DFT results

crystal, system, method, remark, average first-shell distance around manganese [Å], min. NN distance of Mn [Å], longest bond length around Mn [Å], shift of Mn away from its nominal lattice site [Å], total spin moment per impurity [Bohr magnetons], avg. NN bond length of the replaced host atom (undoped) [Å]
"3.0×10²¹ cm⁻³ Mn-doped SiC (polytype 4H, P63mc, C-site dopant fraction 6.25%)", "periodic array of neutral dopants, site beside 4 Si (hexagonal), at the undoped r2SCAN lattice, site symmetry m", r2SCAN meta-GGA, "not checked against measurements; another form is close in energy, and other methods may prefer it", 2.198, 2.065, 2.553, 1.02, 1, 1.886